{"formula": "CsCdRhBr6", "sg": "P312, #149", "xc": "r2SCAN+rVV10 shifted to the HSE06 gap", "zero-frequency electronic refractive index": 1.92, "optical permittivity ε_opt": 3.68, "refractive index n (λ = 589 nm)": 2.00, "static electronic birefringence": 0.038, "optical anisotropy Δn (589 nm)": 0.054, "Abbe value": 13}
{"formula": "AuCm3O6", "sg": "P-1, #2", "xc": "r2SCAN shifted to the HSE06 gap", "zero-frequency electronic refractive index": 2.27, "optical permittivity ε_opt": 5.15, "refractive index n (λ = 589 nm)": 2.37, "static electronic birefringence": 0.287, "optical anisotropy Δn (589 nm)": 0.371, "Abbe value": 13}
{"formula": "CaCr3O(PO4)3", "sg": "P2_1/m, #11", "xc": "r2SCAN+U shifted to the HSE06 gap", "zero-frequency electronic refractive index": 1.78, "optical permittivity ε_opt": 3.18, "refractive index n (λ = 589 nm)": 1.81, "static electronic birefringence": 0.035, "optical anisotropy Δn (589 nm)": 0.041, "Abbe value": 33}
{"formula": "Sr6Co(CN2)2N3", "sg": "P21212", "xc": "r2SCAN shifted to the HSE06 gap", "zero-frequency electronic refractive index": 2.16, "optical permittivity ε_opt": 4.65, "refractive index n (λ = 589 nm)": 2.32, "static electronic birefringence": 0.157, "optical anisotropy Δn (589 nm)": 0.235, "threshold energy for direct absorption of 1 per micrometer [eV]": 2.47}
{"formula": "Li2SrCeF8", "sg": "I-4, #82", "xc": "r2SCAN shifted to the HSE06 gap", "zero-frequency electronic refractive index": 1.55, "optical permittivity ε_opt": 2.41, "refractive index n (λ = 589 nm)": 1.58, "static electronic birefringence": 0.030, "optical anisotropy Δn (589 nm)": 0.034, "Abbe value": 32}
{"formula": "hexagonal Rb3Sb", "sg": "P63/mmc", "xc": "r2SCAN+rVV10 shifted to the HSE06 gap", "zero-frequency electronic refractive index": 2.56, "optical permittivity ε_opt": 6.57, "refractive index n (λ = 589 nm)": 2.39, "static electronic birefringence": 0.172, "optical anisotropy Δn (589 nm)": 1.015, "threshold energy for direct absorption of 1 per micrometer [eV]": 0.86}
{"formula": "Rb2AcNpTe4", "sg": "P2/m", "xc": "r2SCAN+rVV10 shifted to the HSE06 gap", "zero-frequency electronic refractive index": 2.37, "optical permittivity ε_opt": 5.60, "refractive index n (λ = 589 nm)": 2.63, "static electronic birefringence": 0.182, "optical anisotropy Δn (589 nm)": 0.353, "threshold energy for direct absorption of 1 per micrometer [eV]": 2.34}
{"formula": "CsBeVO4", "sg": "Pnma, #62", "xc": "r2SCAN shifted to the HSE06 gap", "zero-frequency electronic refractive index": 1.84, "optical permittivity ε_opt": 3.38, "refractive index n (λ = 589 nm)": 1.88, "static electronic birefringence": 0.012, "optical anisotropy Δn (589 nm)": 0.012, "Abbe value": 29}